Simulation summary

Task: estimate the MACE-MPA-0+D3(BJ) (machine-learned potential) result for a neutral gallium vacancy (V_Ga) (site 4 of 6) in Ga6InSb7 (space group Cm) (42-atom cell, from the pure elements).
Answer: defect formation enthalpy ΔH_f 1.5 eV

Q: What does HISS give for the (11-20) facet of AgYSe2 (space group P-3m1) (12.1 Å film)?
A: The electron affinity χ is 3.5 eV.

Q: What does r2SCAN give for the (11-20) facet of Ga4NP3 (space group P3m1) (7.4 Å film)?
A: The electron affinity χ is 3.9 eV.

Q: What does HSE06 give for the (10-10) facet of Au3Sc4Ge (space group R-3m) (6.8 Å film)?
A: The calculated bandgap energy is 0.0 eV.

Task: estimate the r2SCAN result for S substituting for N (next to 3 V and 3 Zr) in Zr2Ti2VN5 (space group R3m) (1 in 20).
Answer: density of states within about 0.4 eV of the Fermi energy 0.379 states/eV per atom

Q: What does PBEsol give for InYSe3 (space group P2_1/m)?
A: The calculated bandgap energy is 1.3 eV.

Task: estimate the TM result for the (110) facet of In2ZnPd8 (space group C2/m) (11.7 Å film).
Answer: density of states within about 0.2 eV of the Fermi energy 0.449 states/eV per atom

Task: estimate the HSE06 result for KCdN3O6 (space group R3).
Answer: calculated widest band gap in the vicinity of the Fermi level 4.149 eV and calculated electronic gap between occupied and empty levels 4.149 eV

Task: estimate the r2SCAN result for a neutral nickel vacancy (V_Ni) in Al3Ni2PtCo6 (space group C2/m) (24-atom cell, from the pure elements) (remark: doubtful).
Answer: defect formation enthalpy ΔH_f 1.2 eV

Task: estimate the r2SCAN result for neutral antisite platinum on the copper sublattice (Pt_Cu) in Cu2Pt3 (space group R-3m) (35-atom cell).
Answer: average outward movement of the atoms coordinating the defect site 0.032 Å and maximum host-atom displacement 0.068 Å

Q: What does HSE06 give for lutetium stannate (Lu2Sn2O7) (space group Fd-3m)?
A: The strong optical absorption onset E_onset at 10 μm⁻¹ is 5.863 eV, the 589 nm reflectivity is 10.46 %, the refractive index at 589 nm is 1.956, the 589 nm extinction coefficient is 0.000, the refractive index at 193 nm is 2.469 and the 193 nm extinction coefficient is 0.389.

Task: estimate the SCAN+rVV10 result for the (10-10) facet of Ga3Pd2Y3Ge (space group P-62m) (6.4 Å film).
Answer: vacuum work function 3.3 eV